DFT results

Calculations on Nb$_4$SSe$_7$ (P3m1) (under biaxial strain of -2% in the (0001) plane) with GFN1-xTB (tight binding) yield a density of states within about 0.4 eV of the Fermi level of 1.051 states/eV per atom, an energy relative to the unstrained cell of 4.116 meV/atom and a mean in-plane stress, positive in tension of -2.232 GPa.
With DFT (PBE), we obtain for HfTa2Nb4N7 (Cm) (+1% biaxial strain in the (001) plane) a density of states within about 0.4 eV of the Fermi level of 0.376 states/eV per atom, an energy relative to the unstrained cell of 3.268 meV/atom and a mean in-plane stress, positive in tension of 4.860 GPa.
Calculations on VNb$_2$TaO$_8$ (Cmm2) (under biaxial strain of -1.5% in the (001) plane) with SCAN yield a density of states within about 0.4 eV of the Fermi level of 0.299 states/eV per atom, a spin polarisation near the Fermi level of 74.91 % and a largest spin moment on one atom of 2.308 μB.
With DFT-LDA, we obtain for HfNbO4 (P21/c) (remark: doubtful) a density of states within about 0.4 eV of the Fermi level of 0.506 states/eV per atom.
Calculations on TaMo$_2$N$_3$ (P6$_3$/mmc) with LDA (VWN) yield a density of states within about 0.4 eV of the Fermi level of 0.416 states/eV per atom.
With r2SCAN meta-GGA, we obtain for Hf3Nb4C3N4 (Cm) (+0.5% uniaxial strain along [010]) a density of states within about 0.4 eV of the Fermi level of 0.314 states/eV per atom, an energy relative to the unstrained cell of 0.358 meV/atom and a uniaxial stress, positive in tension of 2.158 GPa.
With DFT (PBEsol), we obtain for ZrNiSi$_4$ (P2/c) a density of states within about 0.4 eV of the Fermi level of 0.434 states/eV per atom.
With DFT (PBE), we obtain for AuCu$_9$In$_2$ (P3m1) a density of states within about 0.4 eV of the Fermi level of 0.346 states/eV per atom.
Calculations on NiCu$_3$Al$_8$ (C2) with optB88-vdW yield a density of states within about 0.4 eV of the Fermi level of 0.366 states/eV per atom.
Calculations on Pt$_5$B$_4$ (P6$_3$/mmc) with DFT (PBE) yield a density of states within about 0.4 eV of the Fermi level of 0.356 states/eV per atom.
Calculations on W$_2$Mo$_2$Ge$_3$Si$_5$ (Pm) with MS2 yield a density of states within about 0.4 eV of the Fermi level of 0.142 states/eV per atom.
With r2SCAN meta-GGA, we obtain for Sn$_3$Si$_4$C$_5$Ge$_2$ (Cm) (1.5 GPa) a density of states within about 0.4 eV of the Fermi level of 0.155 states/eV per atom.
Calculations on Fe4SnGe7 (Amm2) (-1% biaxial strain in the (100) plane) with DFT (PBE) yield a density of states within about 0.4 eV of the Fermi level of 0.557 states/eV per atom, a spin polarisation near the Fermi level of -30.34 % and a largest spin moment on one atom of 1.210 μB.
Calculations on Fe4AsPCl2 (P4mm) with PBE+D3(BJ) yield a density of states within about 0.4 eV of the Fermi level of 0.614 states/eV per atom, a spin polarisation near the Fermi level of -5.99 % and a largest spin moment on one atom of 2.299 μB.
Calculations on PtCrO$_2$ (C2/m) (+2.4% axial strain in the [001] direction) with DFT (PBEsol) yield a density of states within about 0.4 eV of the Fermi level of 0.222 states/eV per atom, a largest spin moment on one atom of 2.535 μB, an energy relative to the unstrained cell of 7.300 meV/atom and a uniaxial stress, positive in tension of 9.492 GPa.
Calculations on GeOSe (P2$_1$3) (at the lattice parameters of ZrOSe) with DFT (PBEsol) (remark: doubtful) yield a density of states within about 0.4 eV of the Fermi level of 0.188 states/eV per atom.
Calculations on Hf$_3$Mo$_3$C$_2$N$_4$ (P$\bar{3}$m1) (5 GPa) with DFT (PBEsol) yield a density of states within about 0.4 eV of the Fermi level of 0.444 states/eV per atom.
Calculations on VMnFe$_4$ (P$\bar{6}$m2) (under biaxial strain of +3% in the (0001) plane) with r2SCAN meta-GGA (remark: doubtful: the average over energy may be far from the value at the Fermi level itself, and can even change the other way) yield a density of states within about 0.4 eV of the Fermi level of 0.669 states/eV per atom and a spin polarisation near the Fermi level of -21.94 %.
Calculations on δ3-MoN with rSCAN (remark: doubtful: the average over energy may be far from the value at the Fermi level itself, and can even change the other way) yield a density of states within about 0.4 eV of the Fermi level of 0.381 states/eV per atom.
Calculations on Ta$_3$FeS$_6$ (P6$_3$22) (spin polarisation off) with PW91 yield a density of states within about 0.4 eV of the Fermi level of 0.396 states/eV per atom.
Calculations on MoB$_2$ (P6$_3$/mmc) (4 GPa) with DFT (PBE) yield a density of states within about 0.4 eV of the Fermi level of 0.289 states/eV per atom.
With DFT (PBEsol), we obtain for Zr$_3$Al$_3$C$_5$ (P6$_3$/mmc) (under biaxial strain of -1% in the (0001) plane) a density of states within about 0.4 eV of the Fermi level of 0.093 states/eV per atom, an energy relative to the unstrained cell of 3.781 meV/atom and a mean in-plane stress, positive in tension of -5.130 GPa.
With BLYP, we obtain for TiCrAlC (P3m1) (+3% uniaxial strain along [0001]) a density of states within about 0.4 eV of the Fermi level of 0.655 states/eV per atom.
With r2SCAN meta-GGA, we obtain for HfMoN$_2$ (P$\bar{6}$) a density of states within about 0.4 eV of the Fermi level of 0.166 states/eV per atom.
With DFT (PBEsol), we obtain for Li$_4$Fe$_3$CoO$_8$ (R$\bar{3}$m) (-1% axial strain in the [0001] direction) (remark: doubtful) a density of states within about 0.4 eV of the Fermi level of 0.497 states/eV per atom.
With DFT (PBE), we obtain for Zr7NbN8 (C2/m) (on the lattice of Ti7NbN8) a density of states within about 0.4 eV of the Fermi level of 0.276 states/eV per atom.
With r²SCAN+rVV10, we obtain for Ge3Bi2Te6 (R3m) a density of states within about 0.4 eV of the Fermi level of 0.252 states/eV per atom.
Calculations on Fe$_3$Se$_4$ (C2/m) (opposite spins on successive (010) layers) with DFT (PBEsol) yield a density of states within about 0.4 eV of the Fermi level of 0.930 states/eV per atom, a largest spin moment on one atom of 0.016 μB and an energy relative to the ferromagnetic start of -0.12 meV per Fe atom. Experiment gives Fe3Se4 (monoclinic, pseudo NiAs type, C2/m) an ordered moment of 2.89 μB (powder, for Fe, 4.2 K, Fe(1) site, 2(c), neutron diffraction).
With vdW-DF-C09, we obtain for Al$_3$B$_3$N$_4$Sb$_2$ (Cm) a density of states within about 0.4 eV of the Fermi level of 0.105 states/eV per atom.
With DFT (PBE), we obtain for Sr$_4$SbNbS$_8$ (C2/m) (at the lattice parameters of Ba$_4$SbNbS$_8$) (remark: doubtful: the average over energy may be far from the value at the Fermi level itself, and can even change the other way) a density of states within about 0.4 eV of the Fermi level of 0.169 states/eV per atom.
Calculations on LaSb$_2$ (Cmce) with DFT (PBEsol) (remark: doubtful) yield a density of states within about 0.4 eV of the Fermi level of 0.398 states/eV per atom.
With MS2, we obtain for CoNiSi$_4$ (R$\bar{3}$m) (under biaxial strain of +3% in the (10$\bar{1}$0) plane) a density of states within about 0.4 eV of the Fermi level of 0.224 states/eV per atom.